Cs5PTe (P4/mmm); r2SCAN + spin-orbit coupling; valence-band spin splitting: 0.00 meV; spin-splitting coefficient αVB: 0.00 eV Å; conduction-band spin splitting Δc: 0.00 meV; spin-splitting coefficient α for conduction electrons: 0.00 eV Å
CaPdAl (#74); DFT (r2SCAN); electronic DOS at the Fermi energy: 0.40 per eV per atom
Sr4CoO6 (R-3c); r2SCAN+U shifted to the HSE06 gap; zero-frequency electronic refractive index: 2.13; optical dielectric constant: 4.55; index of refraction at 589 nm: 2.29; long-wavelength birefringence: 0.017; optical anisotropy Δn (589 nm): 0.019; Abbe number Vd: 6.9
CrNbI6 (#8); r2SCAN+U+rVV10; mean Bader charge on chromium atoms: 1.17 e; mean Bader charge on niobium atoms: 1.51 e; mean Bader charge on iodine atoms: -0.45 e
La5C2Cl9 (P-1); DFT (r2SCAN); electron mass 15° off the c-axis: 1.5 mₑ; electron mass 13° off the a-axis: 2.8 mₑ; conduction-band effective mass 15° off the ac-plane normal: 4.0 mₑ
Zr2Co2Cu (Immm); DFT (r2SCAN); shear modulus μ: 40.8 GPa; Young's modulus E: 112 GPa; Poisson ratio: 0.37; mass density: 7.82 g cm⁻³; bulk modulus: 145 GPa; universal anisotropy factor AU: 0.69
Hf3Pt12Au (#123); DFT (r2SCAN); DOS(EF) (with SOC): 0.49 per eV per atom
La2Pt3Al4Ge (#115); DFT (r2SCAN); mean Bader charge on lanthanum atoms: 1.59 e; mean Bader charge on platinum atoms: -2.94 e; mean Bader charge on aluminum atoms: 1.73 e; mean Bader charge on germanium atoms: -1.29 e
GaRhS3 (#62); DFT (r2SCAN); VB1–VB2 splitting: 0.00 eV
Ba3Si4P6 (#11); DFT (r2SCAN); VB1–VB2 splitting: 0.21 eV
Ac2NiMnO6 (C2/m); r2SCAN+U; atomic volume: 12.2 Å³/atom
C14H8F12FeP2 (C2/c); r2SCAN+rVV10; hull distance: 457 meV atom⁻¹; cohesive energy of the solid: 4.76 eV/atom; mass density: 2.15 g cm⁻³